* Ba2UHfO6 (C2/m): r2SCAN+U volume 16.0 Å³ per atom
* orthorhombic barium dihydride: DFT-PBE magnetic moment 0.00 μB per atom
* Cs3NbO2(O2)2 (P1): DFT-r2SCAN volume 22.0 Å³ per atom
* BaZrTe3 (Pnma): r2SCAN+rVV10 calculated band gap 0.16 eV
* Mo2N (dimolybdenum nitride) (Pnnm): DFT-PBE magnetic moment 0.00 μB per atom
* K2RuSbO6 (R-3): DFT-HSE06 magnetic moment 0.00 μB per atom
* Na11Ni4Te3O19 (P1): r2SCAN+U density 4.57 g/cm³, energy above competing phases 31 meV/atom
* Mn3Ru3BAs2 (P-6): DFT-r2SCAN calculated band gap 0.00 eV